{"compound": "bare W(110) slab", "system": "surface W atom (bonded to H and 10 W; level with the adsorbate-free surface's top heavy atom; one of 4 alike) beside the adsorbed product of the step H2 → H* + H* (H2 dissociates at a bond to H), coverage 0.88 per nm²", "method": "r²SCAN+rVV10", "remark": "the product may have lower forms", "internuclear distance of the tungsten-hydrogen bond [Å]": 2.04, "shortest W-W bond distance [Å]": 2.69, "longest W-W bond distance [Å]": 3.17}
{"compound": "hydroxylated α-cristobalite SiO₂(101) (single silanols, 4.9 OH/nm²)", "system": "W atom (in F4HW; bonded to H and 4 F, and to 2 O of the surface) of the adsorbed product of the step O-WF5* + Si2H6 → O-WHF4* + SiH2(SiH3)F (earlier: WF6 binds at O-H and loses F as HF), coverage 0.61 per nm²", "method": "r²SCAN+rVV10", "remark": "the product may have lower forms", "internuclear distance of the tungsten-hydrogen bond [Å]": 1.68, "smallest bonded W–F distance [Å]": 1.85, "longest W-F bond distance [Å]": 1.90, "shortest W–O bond length to the surface [Å]": 1.85, "longest W–O(surf) bond length [Å]": 2.55, "height relative to the topmost heavy atom of the surface before adsorption [Å]": 1.3}